DD-PBE0 on HSE06 geometries gives the point defect Cu$_{\mathrm{Ga}}$ in wurtzite gallium(III) nitride (charge +1, spin 3/2, about C3v symmetry, nucleus: Ga with 4 N at 1.93 to 1.97 Å, 3.2 Å from the atom with the most spin, mean of 9 alike) a quadrupole coupling eQVzz/h of ⁶⁹Ga of 9.92 MHz and a net spin on the atom (in its Voronoi cell) of 0.001 electrons.